Simulation summary

Crystal  Symmetry  Theory  Magnetization M [μ_B/atom]
Fe2O(AsO4)  I41/amd  r²SCANh  0.0